{"formula": "tetragonal CuFe3", "sg": "#139", "xc": "PBEsol", "total magnetic moment per atom [μ_B/atom]": 1.78}
{"formula": "tetragonal Al2NiPt", "sg": "#123", "case": "using the RuPtAl2 cell parameters", "xc": "r2SCAN", "total magnetic moment per atom [μ_B/atom]": 0.00}
{"formula": "Ti3NbC2N2", "sg": "Pmm2", "xc": "LDA", "total magnetic moment per atom [μ_B/atom]": 0.01}
{"formula": "FeCo2Ga", "sg": "Fm-3m", "case": "+1.5% uniaxial strain along [111]", "xc": "HSE06", "total magnetic moment per atom [μ_B/atom]": 1.57, "observed": "unstrained FeCo2Ga (Fm-3m): saturation moment per atom = 1.29 μB"}
{"formula": "hexagonal CsNdS2", "sg": "#194", "case": "pressure: 1 GPa", "xc": "r2SCAN", "total magnetic moment per atom [μ_B/atom]": 0.75}
{"formula": "cubic CoNbPb", "sg": "#216", "case": "using the NbIrPb cell parameters", "xc": "r2SCAN", "total magnetic moment per atom [μ_B/atom]": 0.00}
{"formula": "tetragonal Bi2BrO4Tm", "sg": "#123", "case": "-1.5% equibiaxial strain in (001)", "xc": "HSE06", "total magnetic moment per atom [μ_B/atom]": 0.25}
{"formula": "1T-MnSe2", "sg": "P-3m1", "case": "+0.75% biaxial strain in the (0001) plane", "xc": "rVV10", "total magnetic moment per atom [μ_B/atom]": 0.98, "observed": "MnSe2 (P-3m1): saturation moment per atom = 1.3 μB (monolayer, film, approximate, MBE-grown on GaSe-seeded GaAs)"}
{"formula": "hexagonal FeNi5", "sg": "#187", "xc": "r2SCAN", "total magnetic moment per atom [μ_B/atom]": 1.03}
{"formula": "tetragonal AuMnRhTa", "sg": "#119", "xc": "optB88-vdW", "total magnetic moment per atom [μ_B/atom]": 0.00}
{"formula": "MnFe2Ga", "sg": "Fm-3m", "case": "on the lattice of MnFe2Si", "xc": "r2SCAN", "total magnetic moment per atom [μ_B/atom]": 1.53}
{"formula": "cubic Fe5Nb", "sg": "#216", "case": "pressure: 6 GPa", "xc": "r2SCAN", "total magnetic moment per atom [μ_B/atom]": 1.89}
{"formula": "tetragonal MoPt6Ti", "sg": "#123", "xc": "LDA", "total magnetic moment per atom [μ_B/atom]": 0.00}
{"formula": "orthorhombic B4Fe2Ni4PdPt", "sg": "#38", "xc": "MS1", "total magnetic moment per atom [μ_B/atom]": 0.42}
{"formula": "monoclinic Br5CrLi2O", "sg": "#8", "xc": "vdW-DF-cx", "total magnetic moment per atom [μ_B/atom]": 0.11}
{"formula": "trigonal HgMg2MnTe4", "sg": "#156", "xc": "TASK", "remark": "not the ground state", "total magnetic moment per atom [μ_B/atom]": 0.62}
{"formula": "cubic HfMnPdRh", "sg": "#216", "xc": "OFR2", "total magnetic moment per atom [μ_B/atom]": 1.10}
{"formula": "defect chalcopyrite Ga2MnS4", "case": "-1.5% equibiaxial strain in (001)", "xc": "r2SCAN", "total magnetic moment per atom [μ_B/atom]": 0.71}
{"formula": "orthorhombic CrCuO2", "sg": "#63", "xc": "AM05+U", "total magnetic moment per atom [μ_B/atom]": 0.00}
{"formula": "tetragonal EuGe2Ir2", "sg": "#139", "case": "using the CaIr2Ge2 cell parameters", "xc": "MS-PBEl", "total magnetic moment per atom [μ_B/atom]": 1.37}
{"formula": "tetragonal MnO6SnSr2", "sg": "#87", "case": "+2.4% equibiaxial strain in (001), other strain components zero", "xc": "LDA+U", "total magnetic moment per atom [μ_B/atom]": 0.30}
{"formula": "trigonal F2LiMn3S4", "sg": "#164", "case": "uniaxial [11-20] strain of -2%", "xc": "HSE06", "total magnetic moment per atom [μ_B/atom]": 1.20}
{"formula": "trigonal ReS3TeV", "sg": "#156", "xc": "rVV10", "total magnetic moment per atom [μ_B/atom]": 0.13}
{"formula": "cubic FeOZr3", "sg": "#221", "case": "using the Zr3TiO cell parameters", "xc": "AM05+SOC", "total magnetic moment per atom [μ_B/atom]": 0.49}
{"formula": "tetragonal FeNb3Rh2", "sg": "#123", "xc": "PBEsol+SOC", "total magnetic moment per atom [μ_B/atom]": 0.08}
{"formula": "orthorhombic CuGeO3", "xc": "HSE06+D3(BJ)", "remark": "not the ground state", "total magnetic moment per atom [μ_B/atom]": 0.20}
{"formula": "trigonal Co4Cu3Ge2", "sg": "#164", "xc": "LDA", "total magnetic moment per atom [μ_B/atom]": 0.18}
{"formula": "orthorhombic Ag2AuTi", "sg": "#69", "xc": "HSE06", "total magnetic moment per atom [μ_B/atom]": 0.44}
{"formula": "tetragonal FePd", "sg": "#141", "xc": "LDA", "total magnetic moment per atom [μ_B/atom]": 1.56, "observed": "FePd (disordered fcc, Fm-3m): saturation moment per atom = 1.5 μB (298 K, atomically disordered)"}
{"formula": "Cu3Au-type MnNi3", "case": "uniaxial [001] strain of +2%", "xc": "PBEsol", "total magnetic moment per atom [μ_B/atom]": 1.15, "observed": "unstrained MnNi3 (Cu3Au type, Pm-3m): saturation moment per atom = 1.1 μB (0 K, ordered state)"}
{"formula": "rhombohedral NiO3Sn", "sg": "#161", "xc": "PBEsol+SOC", "remark": "not the ground state", "total magnetic moment per atom [μ_B/atom]": 0.40}
{"formula": "cubic Ba2FeInO6", "sg": "#225", "xc": "PBEsol+U", "remark": "not the ground state", "total magnetic moment per atom [μ_B/atom]": 0.34}